Calculated properties

Crystal	Symmetry	Functional	Result
Pd₅La	No. 191	r2SCAN meta-GGA	interband ε2 (0.5 eV) 38; interband ε2 (0.75 eV) 26; interband ε2 (1 eV) 32; interband ε2 (1.25 eV) 34; interband ε2 (1.5 eV) 29; interband ε2 (2 eV) 22
ZrCu₂TlCl₈	No. 2	r2SCAN+rVV10 shifted to the HSE06 gap	refractive index at 589 nm (at 34° from b) 1.78; refractive index at 589 nm (at 49° from c) 1.92; refractive index at 589 nm (at 16° from a) 2.04
GaFeTa₆	No. 200	r2SCAN meta-GGA	net moment 0.00 μB/atom
PtCuSr₂O₆	No. 14	r2SCAN+U	energy of formation -1.69 eV/atom